| Formula | Space group | Functional | B0 [GPa] |
|---|---|---|---|
| ZrV₃O₈ | Cm | MACE-MPA-0 (machine-learned potential) | 133 |
| Sc₂NiAl₄Ge₂ | I4/mmm | PET-OMat-S (machine-learned potential) | 91 |